First-principles data

crystal; case; functional; remark; mean cation Bader charge in cation layer 7 (counted from the polarization's positive face) [e]; mean cation Bader charge in cation layer 8 (counted from the polarization's positive face) [e]; mean cation Bader charge in cation layer 9 (counted from the polarization's positive face) [e]; mean cation Bader charge in cation layer 10 (counted from the polarization's positive face) [e]
freestanding (0001)-oriented film of wurtzite AlN (P63mc, 10 cation layers thick); 2×2 periodicity, ion pairs adsorbed at 3 per 33 Å², OH⁻ on the positive side and H⁺ on the negative side; r2SCAN+rVV10; not checked against measurements; 2.41; 2.41; 2.41; 2.41
freestanding (101)-oriented ZrO₂ thin film 10 cation layers thick, cut from the ferroelectric orthorhombic Pca2_1 phase; bulk P ∥ c, clean slab, +/− faces set by P as cut; r2SCAN+rVV10; "not checked against measurements; the film left that phase as it relaxed, and what it became depends on the search"; 2.68; 2.68; 2.67; 2.59